Simulation summary

1. La3AgGa (Cmcm): r²SCAN occupation n_5d per La atom 2.2, EF-referenced center of mass of the occupied La 5d partial DOS -1.42 eV, occupation n_4f per La atom 0.1, EF-referenced center of mass of the occupied La 4f partial DOS -1.00 eV, occupation n_4d per Ag atom 9.7, EF-referenced center of mass of the occupied Ag 4d partial DOS -5.03 eV
2. monoclinic C4H5EuN2O7S (P2_1/c, no. 14): r2SCAN+rVV10 occupation n_5d per Eu atom 1.2, EF-referenced center of mass of the occupied Eu 5d partial DOS -4.35 eV, occupation n_4f per Eu atom 6.2, EF-referenced center of mass of the occupied Eu 4f partial DOS -1.38 eV, occupation n_2p per C atom 2.4, EF-referenced center of mass of the occupied C 2p partial DOS -5.46 eV
3. monoclinic La4O22Si4Ti5 (C2/m, no. 12): r2SCAN+U occupation n_5d per La atom 1.1, occupied La 5d band centre relative to the VBM -5.92 eV, occupation n_4f per La atom 0.2, occupied La 4f band centre relative to the VBM -4.86 eV, occupation n_3d per Ti atom 2.1, occupied Ti 3d band centre relative to the VBM -4.28 eV
4. triclinic C15H15NSe2 (P-1, no. 2): r2SCAN+rVV10 occupation n_2p per C atom 2.9, occupied C 2p band centre relative to the VBM -5.21 eV, occupation n_1s per H atom 0.7, occupied H 1s band centre relative to the VBM -6.04 eV, occupation n_2p per N atom 3.6, occupied N 2p band centre relative to the VBM -4.04 eV